Calculated properties

| crystal | symmetry | system | theory | result |
|---|---|---|---|---|
| GeSiC | Imm2 | (001)-plane biaxial strain: +2%, cell clamped out of plane | PBEsol | ⟨d_NN⟩ 2.070 angstrom; shortest C–neighbor distance in the first coordination shell 1.997 angstrom; largest C–ligand distance in the first coordination shell 2.068 angstrom |
| TaSi2CGe2 | P3m1 | -4.5% biaxial strain in the (0001) plane, other dimensions held | PBE | ⟨d_NN⟩ 2.133 angstrom; shortest C–neighbor distance in the first coordination shell 1.899 angstrom; largest C–ligand distance in the first coordination shell 2.036 angstrom |
| ordered Sn0.4Si0.6 | C2/m | keeping the Ge2Si3 lattice | PBEsol | ⟨d_NN⟩ 2.352 angstrom; mean distance d_avg of the 4 nearest atoms from the Sn site 2.421 angstrom |
| NbSSe | - | two-dimensional structure, +1% in-plane biaxial strain | PBEsol | ⟨d_NN⟩ 2.506 angstrom; distance between the outermost atomic planes 3.198 angstrom; shortest Nb–neighbor distance in the first coordination shell 2.458 angstrom; largest Nb–ligand distance in the first coordination shell 2.603 angstrom |
| AsSbSe3 | - | two-dimensional structure | PBEsol | ⟨d_NN⟩ 2.717 angstrom; distance between the outermost atomic planes 6.629 angstrom; length of lattice vector a 3.862 angstrom; mean distance d_avg of the 6 nearest atoms from the As site 2.717 angstrom |
| Ti3SnSe8 | - | two-dimensional structure, -1% in-plane biaxial strain | PBEsol | ⟨d_NN⟩ 2.556 angstrom; distance between the outermost atomic planes 3.158 angstrom; shortest Ti–neighbor distance in the first coordination shell 2.545 angstrom; largest Ti–ligand distance in the first coordination shell 2.546 angstrom |
| TaInPCl | - | two-dimensional structure, -1.5% in-plane biaxial strain | PBE | ⟨d_NN⟩ 2.528 angstrom; distance between the outermost atomic planes 5.966 angstrom; shortest P–neighbor distance in the first coordination shell 2.454 angstrom; largest P–ligand distance in the first coordination shell 2.637 angstrom |
| MoSeTe | P3m1 | +1.5% biaxial strain in the (0001) plane, other dimensions held | PBE+D3(BJ) | ⟨d_NN⟩ 2.622 angstrom; shortest Mo–neighbor distance in the first coordination shell 2.553 angstrom; largest Mo–ligand distance in the first coordination shell 2.716 angstrom |
| InAl2Sb3 | Imm2 | keeping the InGa2Sb3 lattice | r²SCAN | ⟨d_NN⟩ 2.686 angstrom; mean distance d_avg of the 4 nearest atoms from the Al site 2.672 angstrom |
| InGaAlP3 | Imm2 | on the lattice of InGaAlAs3 | PBEsol | ⟨d_NN⟩ 2.492 angstrom; mean distance d_avg of the 4 nearest atoms from the P site 2.518 angstrom |
| wurtzite zinc oxide | - | (0001)-plane biaxial strain: +1.5%, cell clamped out of plane | PBEsol | ⟨d_NN⟩ 1.990 angstrom; shortest Zn–neighbor distance in the first coordination shell 1.990 angstrom; largest Zn–ligand distance in the first coordination shell 1.996 angstrom |
| GeTaVS6 | - | two-dimensional structure, keeping the SnTaVS6 lattice | LDA | ⟨d_NN⟩ 2.376 angstrom; distance between the outermost atomic planes 2.677 angstrom; mean distance d_avg of the 6 nearest atoms from the Ge site 2.455 angstrom |
| RuTi | Pm-3m | keeping the RuAl lattice | r²SCAN | ⟨d_NN⟩ 2.583 angstrom; mean distance d_avg of the 8 nearest atoms from the Ti site 2.583 angstrom |
| NiClI | - | two-dimensional structure, +2.4% in-plane biaxial strain | PBEsol | ⟨d_NN⟩ 2.524 angstrom; distance between the outermost atomic planes 2.695 angstrom; shortest Cl–neighbor distance in the first coordination shell 2.465 angstrom; largest Cl–ligand distance in the first coordination shell 2.465 angstrom |
| ordered WSe1.75S0.25 | - | two-dimensional structure | PBEsol | ⟨d_NN⟩ 2.481 angstrom; distance between the outermost atomic planes 3.393 angstrom; length of lattice vector a 6.511 angstrom; mean distance d_avg of the 6 nearest atoms from the W site 2.509 angstrom |
| Sr2PbTiO6 | P4mm | [100] axis strained by +1%, remaining dimensions unchanged | PBEsol | ⟨d_NN⟩ 2.099 angstrom; shortest O–neighbor distance in the first coordination shell 1.746 angstrom; largest O–ligand distance in the first coordination shell 2.109 angstrom |
| WTi3Si4 | Pmm2 | (001)-plane biaxial strain: +1%, cell clamped out of plane | PBE | ⟨d_NN⟩ 2.645 angstrom; shortest Ti–neighbor distance in the first coordination shell 2.636 angstrom; largest Ti–ligand distance in the first coordination shell 3.041 angstrom |
| W2HfS3Se3 | - | two-dimensional structure | PBE | ⟨d_NN⟩ 2.498 angstrom; distance between the outermost atomic planes 3.451 angstrom; length of lattice vector a 3.356 angstrom; unit-cell parameter b 17.51 angstrom; mean distance d_avg of the 6 nearest atoms from the Hf site 2.559 angstrom |
| Hf2Au | I4/mmm | keeping the Hf2Cu lattice | PBEsol | ⟨d_NN⟩ 2.844 angstrom; mean distance d_avg of the 12 nearest atoms from the Au site 2.942 angstrom |
| HfSn2SiO8 | Cmm2 | [010] axis strained by -2.25%, remaining dimensions unchanged | PBEsol | ⟨d_NN⟩ 1.897 angstrom; shortest Si–neighbor distance in the first coordination shell 1.795 angstrom; largest Si–ligand distance in the first coordination shell 1.823 angstrom |
| MnFePtNi | P4mm | (110)-plane biaxial strain: -2.4%, cell clamped out of plane | PBEsol | ⟨d_NN⟩ 2.465 angstrom; shortest Ni–neighbor distance in the first coordination shell 2.415 angstrom; largest Ni–ligand distance in the first coordination shell 2.653 angstrom |
| ZrOS (zirconium oxysulfide) | P213 | (001)-plane biaxial strain: +2.25%, cell clamped out of plane | PBEsol | ⟨d_NN⟩ 2.256 angstrom; shortest O–neighbor distance in the first coordination shell 2.097 angstrom; largest O–ligand distance in the first coordination shell 2.110 angstrom |
| ordered Zr0.5Ti0.5O2 | Cmmm | (001)-plane biaxial strain: +1%, cell clamped out of plane | PBEsol | ⟨d_NN⟩ 2.000 angstrom; shortest Ti–neighbor distance in the first coordination shell 1.976 angstrom; largest Ti–ligand distance in the first coordination shell 1.999 angstrom |
| HfPt2Se6 | P-3m1 | [1-100] axis strained by +1%, remaining dimensions unchanged | PBE+D3(BJ) | ⟨d_NN⟩ 2.571 angstrom; shortest Hf–neighbor distance in the first coordination shell 2.677 angstrom; largest Hf–ligand distance in the first coordination shell 2.684 angstrom |